First-principles data

We ran r2SCAN on the point defect Mg_Y in hexagonal YSi2 (1 out of 8) and found that its average DOS within approximately ±0.4 eV of the Fermi level is 0.486 states/eV per atom. When the point defect Se_Ru in modified-fluorite RuO2 (1 out of 8) is calculated with r2SCAN+SOC, the average DOS within approximately ±0.4 eV of the Fermi level is 0.519 states/eV per atom. When the (101) facet of VWSn (I4/mmm) (9.4 Å thick film) is calculated with HSE06 (remark: doubtful: it includes the strain energy of another functional's geometry), the surface energy σ is 2.13 J m⁻². We ran HSE06 on Cs3Rb2CuSb2 (R-3m) and found that its polycrystalline shear modulus in the Voigt-Reuss-Hill approximation is 6.49 GPa, its Hill-averaged Young's modulus is 16.77 GPa, its c11 is 26.82 GPa, its c12 is 10.24 GPa, its c13 is 3.09 GPa and its c33 is 34.77 GPa. We ran PBEsol on the (11-20) surface of TaWCN (P-6m2) (4.4 Å film) and found that its average DOS within approximately ±0.2 eV of the Fermi level is 0.751 states/eV per atom. When the (001) facet of CoPd2 (C2/m) (11.9 Å thick film) is calculated with HSE06, the calculated bandgap is 0.00 eV. When the (010) facet of In4GaPSb4 (Cm) (8.9 Å thick film) is calculated with HISS, the CBM depth below vacuum is 3.65 eV. We ran AM05 on the (100) facet of Ta2Co2Al (P4/mbm) (13.6 Å thick film) and found that its work function φ is 3.75 eV. We ran r2SCAN on the (111) facet of Na2PdH6 (Fm-3m) (8.3 Å thick film) and found that its CBM depth below vacuum is 2.33 eV. We ran PBEsol on the point defect Mg_Ti in Ti2TaCo3 (P4/mmm) (1 out of 8) and found that its average DOS within approximately ±0.4 eV of the Fermi level is 0.888 states/eV per atom. We ran HISS on the point defect Mn_Ru in RuPd7 (Fm-3m) (1 out of 4) (remark: doubtful: the cells may be in different spin or electronic states, so their differences needn't come from the stated change) and found that its average DOS within approximately ±0.4 eV of the Fermi level is 0.381 states/eV per atom. We ran PET-MAD-S 1.6 (machine-learned potential) on NaMg2AlSeS3 (Cm) and found that its average volume per atom is 23.6 Å3/atom. When the (001) surface of BaSe3 (Cmcm) (5.8 Å film) is calculated with LDA (remark: doubtful: it includes the strain energy of another functional's geometry), the surface energy σ is 0.30 J m⁻². When Ti4Rh3 (R-3) is calculated with r2SCAN-L, the average DOS within approximately ±0.4 eV of the Fermi level is 1.094 states/eV per atom. We ran LDA on the point defect P_O (site 1 of 2) in CdBi2PbO6 (R3) (1 out of 24) and found that its net μ_spin per cell is 1 μB and its highest spin magnetic moment among all atomic sites is 0.549 μB. We ran GAM on the (001) surface of HfZr2 (Cmcm) (12.7 Å film) (remark: doubtful: it includes the strain energy of another functional's geometry) and found that its surface energy σ is 2.12 J m⁻². When the point defect W_Sc in ScZrRuIr (F-43m) (1 out of 8) is calculated with r2SCAN, the substitution energy is 3.39 eV. We ran TM on the neutral point defect V_Si (site 1 of 3) in Ca2TiPt3Si4 (P-4m2) (40 atoms/cell) and found that its average DOS within approximately ±0.4 eV of the Fermi level is 0.493 states/eV per atom. When a neutral Co vacancy (4-fold site) in Co9B2Si4 (I-42m) (30-atom cell, from the pure elements) is calculated with r2SCAN+rVV10 (remark: doubtful: it includes the strain energy of another functional's geometry), the defect formation energy is 1.52 eV. We ran BEEF-vdW on the point defect Co_Cr (site 2 of 2) in Cr2WMoC4 (Pmm2) (1 out of 8) (remark: doubtful: it includes the strain energy of another functional's geometry) and found that its substitution energy is 1.70 eV. We ran r2SCAN on a (11-20) film of FrCrSe2 (film thickness ~8 Å, plane indexed on the ordered lattice) and found that its net spin moment is 0.75 μB/atom. We ran r2SCAN on Co2Pt2Cu (Imm2) and found that its net spin moment is 0.90 μB/atom. We ran PBEsol on the (100) surface of KMnSb (P4/nmm) (6.8 Å film) (remark: not the ground state) and found that its net spin moment is 0.99 μB/atom. We ran PET-OMAD-S (machine-learned potential) on Hf9TiN4 (P-1) (dopants close together) and found that its pair association energy (negative favors association) is -0.035 eV.